## amorphous InGaZnO4, Ga atom (bonded to 4 O; 3.77 Å from the defect) at interstitial H (charge -1; as H on metal; nearest metals Zn at 1.6 Å, In at 2.0 Å, Zn at 2.5 Å, Zn at 2.5 Å and Ga at 3.0 Å)
HSE06 on r²SCAN geometries results
remark: such values missed their lab check; a learned potential made the glass; usually not the lowest form at this charge
NQCC C_Q for Ga-71: 20.0 MHz

## amorphous Ga2O3, Ga atom (bonded to 5 O at 1.89 to 2.00 Å), defect-free, quenched sample 1
r2SCAN results
remark: such values missed their lab check; a learned potential made the glass
NQCC C_Q for Ga-71: 18.5 MHz
quadrupole asymmetry parameter η: 0.20